RuAl5 [P2/m, no. 10] by MS-PBEl -> calculated E_gap 0.00 eV
La2InGe [P4/mmm, no. 123] by DFT-r2SCAN -> theoretical density 6.819 g/cm^3, average nearest-neighbour interatomic distance 3.226 angstrom, unit-cell parameter a 3.980 angstrom, lattice parameter c 7.153 angstrom, average nearest-neighbor distance at the 8-coordinate Ge site 3.216 angstrom
Rh4GaAl3 [P4/mmm, no. 123] by MACE-MPA-0 (machine-learned potential) (remark: without LO-TO splitting) -> highest phonon wavenumber at q = 0 (without LO–TO splitting) 345 cm⁻¹
Sc4S3O5 [Cm] by DFT-HSE06 (remark: doubtful: it includes the strain energy of another functional's geometry) -> enthalpy of mixing ΔH_mix from the C2/m end members ScO2 and ScS2 9.467 meV atom⁻¹
Cu2C [Fm-3m, no. 225] by DFT (LDA) -> N(E) within ~0.2 eV of E_F 0.475 states/eV per atom, ⟨v_F⟩ 7.039 10⁵ m/s, G_H 75.69 GPa, aggregate Young's modulus Y (VRH) 203.7 GPa, elastic stiffness constant C11 392.4 GPa, elastic stiffness constant C12 133.2 GPa
Nb3Pd2 [I4/mmm] by DFT-HSE06 -> average volume per atom 16.4 Å3/atom
GaAl4As5 [I-4m2, no. 119] by MACE-MPA-0 (machine-learned potential) -> minimum optical phonon frequency ω_min at the Γ point (imaginary modes negative) 66.58 cm⁻¹
Te2O2I7Br [P1, no. 1] by rVV10 (remark: doubtful) -> electron band mass 0.51 m_e
In2Ga2NAs3 [P3m1, no. 156] by DFT-PBEsol (remark: without LO-TO splitting) -> highest phonon wavenumber at q = 0 (without LO–TO splitting) 507 cm⁻¹
HgMg3SeTe3 [Amm2] by r2SCAN+D4+SOC -> average volume per atom 31.7 Å3/atom
CaPd2PAs [I4mm, no. 107] by MACE-MPA-0 (machine-learned potential) -> incompressibility 92 GPa
Au2Ag2In [C2/m, no. 12] by optB88-vdW -> N(E) within ~0.2 eV of E_F 0.281 states/eV per atom
CsRb2VO4 [I-42m], at 2.5 GPa by BLYP -> average ε_∞ 2.972, directionally averaged long-wavelength refractive index 1.724, birefringence (n_e − n_o) 0.000
In4N3Sb [R3m, no. 160] by GFN1-xTB (tight binding) (remark: without LO-TO splitting) -> highest phonon wavenumber at q = 0 (without LO–TO splitting) 467 cm⁻¹
Al2CTe [I-42d] by r2SCAN+D3(BJ) -> formation enthalpy -0.28 eV/atom
KBaSrO6I [R3, no. 146] by MACE-MPA-0 (machine-learned potential) (remark: without LO-TO splitting) -> highest phonon wavenumber at q = 0 (without LO–TO splitting) 636 cm⁻¹